Within DFT-r2SCAN, ZrIr2Au (P4/mmm) (-2% [001] uniaxial strain) is found to have a lattice constant a of 4.124 Å, a lattice constant c of 3.791 Å, a density of 17.33 g/cm³, a mean distance to the nearest neighbour of 2.801 Å, a shortest distance from Ir to its first shell of neighbours of 2.801 Å and a longest distance from Ir to its first shell of neighbours of 2.916 Å.
Within SCAN+rVV10, PdInSn4 (P4/mmm) is found to have a volume of 25.8 Å³/atom.
Within mTASK, ZnZrO3 (R3c) is found to have a calculated smallest direct gap of 5.718 eV.
Within DFT-HSE06, Ca2TaPbO6 (R3) (remark: doubtful: it includes the strain energy of another functional's geometry) is found to have a formation energy of -2.47 eV/atom.
Within MS-B86bl, Ga5AlN2As4 (Cm) (+3% strain along the [001] axis, no transverse cell relaxation) is found to have a calculated band gap of 0.00 eV.
Within DFT (LDA), CaMgY2O8 (Cm) is found to have a density of states within about 0.4 eV of the Fermi level of 0.747 states/eV per atom.
Within optPBE-vdW, YLuCu4O8 (I-4) (remark: doubtful: it includes the strain energy of another functional's geometry) is found to have a formation energy of -1.87 eV/atom.
LaCuSe (P4/nmm) was studied in DFT-HSE06, where its density of states within about 0.2 eV of the Fermi level equals 0.087 states/eV per atom.
Within DFT-HSE06, ZrHf3Si3Ge (Pm) is found to have a density of states within about 0.2 eV of the Fermi level of 0.210 states/eV per atom.
Zr2TiCo2Si3 (Cmc21) (+2% biaxial strain parallel to (001)) was studied in AM05, where its density of states within about 0.4 eV of the Fermi level equals 0.811 states/eV per atom.
TaSn4S6Se4 (P3m1) was studied in DFT (LDA), where its density of states within about 0.4 eV of the Fermi level equals 0.189 states/eV per atom.
Within SevenNet-0 (machine-learned potential), Ta2VFe3 (R-3m) is found to have a lowest optical phonon at the zone centre (negative if imaginary) of 70.11 cm⁻¹.
La2GeBr2 (P-3m1) was studied in GW (G₀W₀@HSE06), where its calculated smallest direct gap equals 0.945 eV.
An atomically thin sheet of TiSnTeS3 (at the lattice parameters of ZrSnTeS3) was studied in HISS (remark: doubtful: this k-mesh is coarse for a metal), where its work function equals 6.07 eV.
Within PET-OMat-S (machine-learned potential), Y3Ru2Zn4 (C2/m) (+1% biaxial strain parallel to (001)) is found to have a volume of 19.9 Å³/atom.
Within PET-OMAD-S (machine-learned potential), In5As4Sb (R-3m) is found to have a volume of 23.6 Å³/atom.
Within DFT-HSE06, FeCo3Pd (P1) (P1-type ordering) (remark: doubtful: it includes the strain energy of another functional's geometry) is found to have a formation energy of -0.13 eV/atom.
MnZn3S2Te2 (R-3m) was studied in PET-OMat-S (machine-learned potential), where its lowest optical phonon at the zone centre (negative if imaginary) equals 16.53 cm⁻¹.
Within MACE-MPA-0 (machine-learned potential), V5Se2 (I4/mmm) (remark: doubtful: it includes the strain energy of another functional's geometry) is found to have a formation energy of -0.36 eV/atom.
Sc3Ti5C8 (R-3m) was studied in DFT-PBEsol, where its formation energy equals -0.65 eV/atom.
Al3N2As (R32) was studied in r2SCAN+rVV10 (remark: doubtful), where its hole mass (harmonic mean over directions) equals 1.013 m_e.
Within DFT-r2SCAN, Mn2CoSn3 (Cmmm) (remark: doubtful) is found to have a formation energy of -0.07 eV/atom.
Within PET-MAD-S 1.6 (machine-learned potential), CsRbZn2Bi2 (P4mm) is found to have a shear modulus (Hill average) of 8.53 GPa, a Young's modulus (Hill average) of 21.40 GPa, an elastic constant C11 of 35.37 GPa, an elastic constant C12 of 7.42 GPa, an elastic constant C13 of 9.06 GPa and an elastic constant C33 of 16.41 GPa.
MgIn2SiN4 (I-42m) (+0.8% biaxial strain parallel to (001)) was studied in MS0, where its hole mass (harmonic mean over directions) equals 0.985 m_e.